With HSE06 hybrid DFT, we obtain for a neutral P-on-As antisite defect (site 4 of 4) in In7PAs4Sb2 (No. 1) (28-atom supercell) a calculated occupied-unoccupied gap of 0.108 eV. With DFT-LDA, we obtain for vanadium at the Ru position in B20 RuSi (1 of 16 replaced) a calculated occupied-unoccupied gap of 0.000 eV. Calculations on a neutral V-on-Sc antisite in ScVO4 (P2/c) (48-atom cell) with r2SCAN meta-GGA yield a calculated occupied-unoccupied gap of 0.478 eV. With RS-DDH+SOC, we obtain for a neutral vacant Se site (6-fold site) in Ge7SSe2Te4 (No. 8) (42-atom supercell) a calculated occupied-unoccupied gap of 0.134 eV. Calculations on a neutral Cu interstitial in SrCuCrS3 (P21/m) (24-atom cell) with LC-ωPBE yield a calculated occupied-unoccupied gap of 3.685 eV, a net spin magnetic moment per cell of 13 μ_B and a maximum local spin moment of 3.317 μ_B. Calculations on Ge substituting for N (3-fold site) in Si2CN4 (Pc) (1 in 16) with mBJ yield a calculated occupied-unoccupied gap of 2.840 eV. Calculations on Si at the Ga position in In5Ga3As8 (No. 156) (1 of 6 replaced) with HSE06 hybrid DFT yield a calculated occupied-unoccupied gap of 0.000 eV. Calculations on In at the Hg position in RbHgSbSe3 (No. 14) (1 of 4 replaced) with HSE06 hybrid DFT yield a calculated occupied-unoccupied gap of 0.000 eV.